| Crystal | Symmetry | System | Theory | Remark | Result |
|---|---|---|---|---|---|
| GdVO4(001) surface | I4_1/a, #88 | 5.6 Å film | hybrid DFT (HSE06) | - | highest spin magnetic moment among all atomic sites 6.845 Bohr magnetons |
| Ti4CoCu3 | P4mm, #99 | Mg_Ti defect (site 1 of 3), 1 in 16 | DFT-PBEsol | - | N(E) within ~0.4 eV of E_F 0.954 states/eV per atom; spin polarization ratio near the Fermi energy -4.56 %; total spin moment per cell 0.900 Bohr magnetons; highest spin magnetic moment among all atomic sites 0.292 Bohr magnetons |
| Sc4AgZn5(110) surface | P4/mmm, #123 | 9.3 Å film | HSEsol | - | calculated band-gap energy 0.00 eV |
| YFe2O4 | C2/m, #12 | - | DFT (r2SCAN) | - | a-axis length 5.974 angstrom; cell parameter along the b axis 3.504 angstrom; unit cell dimension c 8.534 angstrom |
| Al2TaNbO8 | Cm, #8 | V_O^× defect (site 2 of 8), 36-atom cell | hybrid DFT (HSE06) | - | calculated widest DOS gap near the Fermi level E_F 2.984 eV; calculated energy separation between the highest filled and lowest empty states 2.317 eV |
| ZnHfN2 | I-42d, #122 | - | DFT-PBEsol | - | formation energy per atom -0.96 eV atom⁻¹ |
| NaCl-type GaAs | - | - | rSCAN | - | N(E) within ~0.4 eV of E_F 0.465 states/eV per atom |
| V2Mo7 | P-3m1, #164 | Mo_V^× defect, 36-atom cell | DFT (r2SCAN) | - | N(E) within ~0.4 eV of E_F 0.532 states/eV per atom |
| Rb2TeBr4I2 | I4/m, #87 | - | DFT (r2SCAN) | - | conduction-band effective mass 0.53 m0 |
| LaScZn2 | P4/mmm | (110) surface, 7.3 Å film | DFT (r2SCAN) | - | calculated band-gap energy 0.00 eV |
| Zr2PdCu3In2 | P-4m2 | Zn substituting for In, 1 in 8 | DFT (r2SCAN) | - | N(E) within ~0.4 eV of E_F 0.291 states/eV per atom |
| Sc2ZrNiCu2Ga3 | Amm2, #38 | - | DFT-PBEsol | doubtful | Voigt–Reuss–Hill shear modulus 54.56 GPa; E_Hill 142.6 GPa; Poisson's ratio (Hill) 0.307; longitudinal sound velocity v_l (polycrystalline) 5.352 km s⁻¹; polycrystalline transverse sound velocity 2.826 km s⁻¹; Debye temperature from elastic constants 376.8 K |
| Ru3CuAl4 | P4/mmm, #123 | V_Ru^× defect (site 1 of 3), 32-atom cell | r2SCAN+D3(BJ)-ATM | - | N(E) within ~0.4 eV of E_F 0.393 states/eV per atom |
| Cu3AsS4 | P-43m, #215 | Ag_As defect, 1 in 4 | hybrid DFT (HSE06) | doubtful: it includes the strain energy of another functional's geometry | energy of substitution 2.10 eV |
| YGaI4 | C2/m, #12 | sheet, 3 layers | DFT (r2SCAN) | doubtful: the result may have an error that comes from the set-up or the analysis | conduction-band effective mass 0.69 m0 |
| Sr2Cu | C2/m, #12 | - | hybrid DFT (HSE06) | - | N(E) within ~0.4 eV of E_F 0.671 states/eV per atom |